Simulation summary

| compound | case | theory | remark | most stable defect charge state with the Fermi energy at the top of the silicon valence band [e] | stable charge state at the Si CBM [e] |
|---|---|---|---|---|---|
| a Si dangling bond (backed by two O and one Si) near the interface of SiO2 on Si(110) | 1.4 Å into the amorphous SiO2 from interface 1 | HISS | one site in one model; shallow levels aren't counted | 1 | 0.00 |
| near-interface N vacancy in Si3N4/Si(001) | d = 0.3 Å from interface 1 into a-Si3N4, local coordination 3 × Si | HISS | one site in one model; shallow levels aren't counted; a nearby site is lower; a lower state of another sort isn't counted; the carrier is trapped on other atoms nearby; the defect moves or rebonds away from this site | 1 | -1 |